Calculations on tetragonal Fr2AsOF5 (I4mm) with r2SCAN with spin–orbit coupling yield a spin-orbit-induced spin splitting in the valence band of 2 meV, a VB spin-splitting coefficient α of 0.07 eV Å and a CB spin splitting of 0.00 meV. With r2SCAN with spin–orbit coupling, we obtain for orthorhombic La3SbS6 (Cmc21) a spin-orbit-induced spin splitting in the valence band of 0.00 meV and a CB spin splitting of 0.00 meV. With r2SCAN with spin–orbit coupling, we obtain for monoclinic Li3Al2RhO6 (C2/m) a spin-orbit-induced spin splitting in the valence band of 0.00 meV, a VB spin-splitting coefficient α of 0.00 eV Å, a CB spin splitting of 0.00 meV and a CB spin-splitting coefficient α of 0.00 eV Å. Calculations on orthorhombic KNa2AgCl4 (Cmcm) with r2SCAN with spin–orbit coupling yield a spin-orbit-induced spin splitting in the valence band of 0.00 meV, a VB spin-splitting coefficient α of 0.00 eV Å, a CB spin splitting of 0.00 meV and a CB spin-splitting coefficient α of 0.00 eV Å. With r2SCAN with spin–orbit coupling, we obtain for rhombohedral RbNaAt2 (R-3m) a spin-orbit-induced spin splitting in the valence band of 0.00 meV, a VB spin-splitting coefficient α of 0.00 eV Å, a CB spin splitting of 0.00 meV and a CB spin-splitting coefficient α of 0.00 eV Å. Calculations on monoclinic SrHClF2 (P21/m) with r2SCAN with spin–orbit coupling yield a spin-orbit-induced spin splitting in the valence band of 0.00 meV, a VB spin-splitting coefficient α of 0.00 eV Å, a CB spin splitting of 0.00 meV and a CB spin-splitting coefficient α of 0.00 eV Å. With r2SCAN with spin–orbit coupling, we obtain for Zr3Pd3Sb4 (I-43d) a spin-orbit-induced spin splitting in the valence band of 1 meV and a CB spin splitting of 0.00 meV. Calculations on triclinic RbPoO2(OH) (P-1) with r2SCAN with spin–orbit coupling yield a spin-orbit-induced spin splitting in the valence band of 0.00 meV, a VB spin-splitting coefficient α of 0.00 eV Å, a CB spin splitting of 0.00 meV and a CB spin-splitting coefficient α of 0.00 eV Å. With r2SCAN with spin–orbit coupling, we obtain for rhombohedral Na2CaHgF6 (R3) a spin-orbit-induced spin splitting in the valence band of 47 meV and a CB spin splitting of 0.00 meV. With r2SCAN with spin–orbit coupling, we obtain for alpha-SrCN2 a spin-orbit-induced spin splitting in the valence band of 0.00 meV, a VB spin-splitting coefficient α of 0.00 eV Å, a CB spin splitting of 0.00 meV and a CB spin-splitting coefficient α of 0.00 eV Å. With r2SCAN with spin–orbit coupling, we obtain for CuC8H16S4Br (I4) a spin-orbit-induced spin splitting in the valence band of 0.00 meV and a CB spin splitting of 2 meV. With r2SCAN with spin–orbit coupling, we obtain for orthorhombic RbBCl3 (Pnnm) a spin-orbit-induced spin splitting in the valence band of 0.00 meV, a VB spin-splitting coefficient α of 0.00 eV Å, a CB spin splitting of 0.00 meV and a CB spin-splitting coefficient α of 0.00 eV Å. Calculations on Ag2AlSbTe4 (I-4) with r2SCAN with spin–orbit coupling yield a spin-orbit-induced spin splitting in the valence band of 200 meV, a CB spin splitting of 64 meV and a CB spin-splitting coefficient α of 0.58 eV Å. With r2SCAN with spin–orbit coupling, we obtain for trigonal Li2Hf(BO3)2 (P-3) a spin-orbit-induced spin splitting in the valence band of 0.00 meV, a VB spin-splitting coefficient α of 0.00 eV Å, a CB spin splitting of 0.00 meV and a CB spin-splitting coefficient α of 0.00 eV Å. With r2SCAN with spin–orbit coupling, we obtain for monoclinic Ca4PI5 (C2/m) a spin-orbit-induced spin splitting in the valence band of 0.00 meV, a VB spin-splitting coefficient α of 0.00 eV Å, a CB spin splitting of 0.00 meV and a CB spin-splitting coefficient α of 0.00 eV Å. Calculations on tetragonal antiperovskite Li2(OH)Cl with r2SCAN with spin–orbit coupling yield a spin-orbit-induced spin splitting in the valence band of 0.00 meV and a CB spin splitting of 0.00 meV.